{"compound": "chlorine substituting for oxygen in amorphous indium gallium oxide with In:Ga = 1:1", "system": "charge -1, as a chloride ion, with two electrons trapped near it, with Cl bonded to In at 2.55 Å, Ga at 2.57 Å, In at 2.62 Å", "method": "r2SCAN", "remark": "a learned potential made the glass; in a larger cell the conduction band may take its electrons", "highest harmonic wavenumber of the defect's atoms, with the host held [cm-1]": 239, "Bader charge of that Cl [e]": -0.64}
{"compound": "one F atom replacing one O atom in amorphous In-Ga-Zn oxide (In:Ga:Zn atomic ratio 5:1:3)", "system": "charge -1, as a fluoride ion, with two electrons trapped near it, with F bonded to Ga at 1.99 Å, In at 2.28 Å, In at 2.36 Å, In at 2.39 Å", "method": "r2SCAN", "remark": "a learned potential made the glass; in a larger cell the conduction band may take its electrons", "highest harmonic wavenumber of the defect's atoms, with the host held [cm-1]": 398, "Bader charge of that F [e]": -0.83}
{"compound": "N on O's site in amorphous In-Ga-Zn oxide (In:Ga:Zn = 3:1:2)", "system": "charge -1, as a nitride ion, with N bonded to Ga at 1.91 Å, In at 2.04 Å, In at 2.14 Å, In at 2.18 Å", "method": "r2SCAN", "remark": "a learned potential made the glass", "highest harmonic wavenumber of the defect's atoms, with the host held [cm-1]": 720, "Bader charge of that N [e]": -1.52}
{"compound": "chlorine substituting for oxygen in amorphous indium gallium oxide with In:Ga = 1:5", "system": "charge +1, as a chloride ion, with Cl bonded to Ga at 2.32 Å, Ga at 2.32 Å, In at 2.78 Å", "method": "r2SCAN", "remark": "a learned potential made the glass", "highest harmonic wavenumber of the defect's atoms, with the host held [cm-1]": 290, "Bader charge of that Cl [e]": -0.63}
{"compound": "nitrogen-on-oxygen substitutional defect in InGaZnO₄ (amorphous, 270 K/ps cooling)", "system": "charge -1, as a nitride ion, with N bonded to Ga at 1.91 Å, Zn at 1.99 Å, Zn at 2.01 Å, Zn at 2.02 Å, Zn at 2.19 Å", "method": "r2SCAN", "remark": "a learned potential made the glass", "highest harmonic wavenumber of the defect's atoms, with the host held [cm-1]": 633, "Bader charge of that N [e]": -1.58}
{"compound": "interstitial F in amorphous In-Ga-Zn oxide (In:Ga:Zn = 1:3:6)", "system": "charge -1, as a fluoride ion, with F bonded to Zn at 1.97 Å, Zn at 2.23 Å, In at 2.27 Å", "method": "r2SCAN", "remark": "a learned potential made the glass", "highest harmonic wavenumber of the defect's atoms, with the host held [cm-1]": 422, "Bader charge of that F [e]": -0.79}
{"compound": "Cl interstitial in amorphous In-Ga-Zn-O (In:Ga:Zn = 3:2:1)", "system": "charge -1, as a chloride ion, with Cl bonded to Ga at 2.33 Å, In at 2.79 Å", "method": "r2SCAN", "remark": "a learned potential made the glass", "highest harmonic wavenumber of the defect's atoms, with the host held [cm-1]": 275, "Bader charge of that Cl [e]": -0.68}
{"compound": "fluorine substituting for oxygen in amorphous indium zinc oxide with In:Zn = 5:1", "system": "q = +1, μ3-fluoride, Zn–F = 2.07 Å, In–F = 2.28 and 2.30 Å", "method": "r2SCAN", "remark": "a learned potential made the glass", "highest harmonic wavenumber of the defect's atoms, with the host held [cm-1]": 311, "Bader charge of that F [e]": -0.80}
{"compound": "fluorine substituting for oxygen in amorphous gallium zinc oxide with Ga:Zn = 1:2", "system": "charge -1, as a fluoride ion, with two electrons trapped near it, with F bonded to Ga at 1.87 Å, Zn at 2.03 Å", "method": "r2SCAN", "remark": "a learned potential made the glass", "highest harmonic wavenumber of the defect's atoms, with the host held [cm-1]": 456, "Bader charge of that F [e]": -0.80}
{"compound": "one F atom replacing one O atom in amorphous In-Ga-Zn oxide (In:Ga:Zn atomic ratio 1:2:1)", "system": "+1 charge state, F as fluoride coordinated to Ga (1.87 Å) and Zn (2.04 Å)", "method": "r2SCAN", "remark": "a learned potential made the glass", "highest harmonic wavenumber of the defect's atoms, with the host held [cm-1]": 447, "Bader charge of that F [e]": -0.78}
{"compound": "interstitial chlorine in amorphous gallium zinc oxide (Ga:Zn = 1:5)", "system": "charge -1, as a chloride ion, with Cl bonded to Zn at 2.33 Å, Zn at 2.46 Å, Zn at 2.58 Å", "method": "r2SCAN", "remark": "a learned potential made the glass", "highest harmonic wavenumber of the defect's atoms, with the host held [cm-1]": 269, "Bader charge of that Cl [e]": -0.67}
{"compound": "one F atom replacing one O atom in amorphous In-Ga-Zn oxide (In:Ga:Zn atomic ratio 2:3:1)", "system": "charge +1, as a fluoride ion, with F bonded to Ga at 1.91 Å, In at 2.30 Å, Ga at 2.34 Å", "method": "r2SCAN", "remark": "a learned potential made the glass", "highest harmonic wavenumber of the defect's atoms, with the host held [cm-1]": 434, "Bader charge of that F [e]": -0.79}